Simulation summary

[r2SCAN] Sc9Zr4Al11 (space group Cmmm, orthorhombic): scandium 3d density of states at the Fermi energy per eV per scandium atom = 0.73, zirconium 4d density of states at the Fermi energy per eV per zirconium atom = 0.99, aluminum 3p density of states at the Fermi energy per eV per aluminum atom = 0.20
[r2SCAN] Hf2Nb2Rh (space group I4/mmm, tetragonal): hafnium 5d density of states at the Fermi energy per eV per hafnium atom = 0.77, niobium 4d density of states at the Fermi energy per eV per niobium atom = 1.03, rhodium 4d density of states at the Fermi energy per eV per rhodium atom = 0.39
[r2SCAN] Sr2IrPtSn4 (space group Amm2, orthorhombic): strontium 4d density of states at the Fermi energy per eV per strontium atom = 0.28, iridium 5d density of states at the Fermi energy per eV per iridium atom = 0.44, platinum 5d density of states at the Fermi energy per eV per platinum atom = 0.20, tin 5s density of states at the Fermi energy per eV per tin atom = 0.065, tin 5p density of states at the Fermi energy per eV per tin atom = 0.31
[r2SCAN] Ta3FeRu4 (space group Pmmm, orthorhombic): tantalum 5d density of states at the Fermi energy per eV per tantalum atom = 0.36, iron 3d density of states at the Fermi energy per eV per iron atom = 0.67, ruthenium 4d density of states at the Fermi energy per eV per ruthenium atom = 0.39
[r2SCAN] Ba2RhPd (space group P21/m, monoclinic): barium 5d density of states at the Fermi energy per eV per barium atom = 0.43, rhodium 4d density of states at the Fermi energy per eV per rhodium atom = 0.69, palladium 4d density of states at the Fermi energy per eV per palladium atom = 0.29
[r2SCAN] In3Sn2 (space group Immm, orthorhombic): indium 5s density of states at the Fermi energy per eV per indium atom = 0.13, indium 5p density of states at the Fermi energy per eV per indium atom = 0.28, tin 5s density of states at the Fermi energy per eV per tin atom = 0.088, tin 5p density of states at the Fermi energy per eV per tin atom = 0.45
[r2SCAN+rVV10] Ag5Sc2Cl12 (space group C2/m, monoclinic): silver 4d density of states at the Fermi energy per eV per silver atom = 0.14, scandium 3d density of states at the Fermi energy per eV per scandium atom = 0.009, chlorine 3p density of states at the Fermi energy per eV per chlorine atom = 0.071
[r2SCAN] Ti2Ta2C3 (space group C2/m, monoclinic): titanium 3d density of states at the Fermi energy per eV per titanium atom = 0.55, tantalum 5d density of states at the Fermi energy per eV per tantalum atom = 0.33, carbon 2p density of states at the Fermi energy per eV per carbon atom = 0.050
[r2SCAN] Rb3GaPb4 (space group Pmmn, orthorhombic): gallium 4s density of states at the Fermi energy per eV per gallium atom = 0.038, gallium 4p density of states at the Fermi energy per eV per gallium atom = 0.53, lead 6s density of states at the Fermi energy per eV per lead atom = 0.031, lead 6p density of states at the Fermi energy per eV per lead atom = 0.40
[r2SCAN] TiIr2Zn (space group Fm-3m, cubic): titanium 3d density of states at the Fermi energy per eV per titanium atom = 0.046, iridium 5d density of states at the Fermi energy per eV per iridium atom = 0.12, zinc 3d density of states at the Fermi energy per eV per zinc atom = 0.001
[r2SCAN] PrNi (space group Cmcm, orthorhombic): praseodymium 5d density of states at the Fermi energy per eV per praseodymium atom = 0.88, nickel 3d density of states at the Fermi energy per eV per nickel atom = 0.37
[r2SCAN] K2Pd3Ag (space group R-3m, rhombohedral): palladium 4d density of states at the Fermi energy per eV per palladium atom = 0.41, silver 4d density of states at the Fermi energy per eV per silver atom = 0.039
[r2SCAN] Ba2Zn3Al5 (space group Ibam): barium 5d density of states at the Fermi energy per eV per barium atom = 0.60, zinc 3d density of states at the Fermi energy per eV per zinc atom = 0.013, aluminum 3p density of states at the Fermi energy per eV per aluminum atom = 0.40
[r2SCAN] Ni4Cu7Zn (space group P-1): nickel 3d density of states at the Fermi energy per eV per nickel atom = 1.09, copper 3d density of states at the Fermi energy per eV per copper atom = 0.13, zinc 3d density of states at the Fermi energy per eV per zinc atom = 0.008
[r2SCAN] Y3Au2Zn (space group P4/mmm, tetragonal): yttrium 4d density of states at the Fermi energy per eV per yttrium atom = 0.72, gold 5d density of states at the Fermi energy per eV per gold atom = 0.071, zinc 3d density of states at the Fermi energy per eV per zinc atom = 0.013
[r2SCAN] Ta6NbMo2 (space group C2/m, monoclinic): tantalum 5d density of states at the Fermi energy per eV per tantalum atom = 0.92, niobium 4d density of states at the Fermi energy per eV per niobium atom = 0.82, molybdenum 4d density of states at the Fermi energy per eV per molybdenum atom = 0.54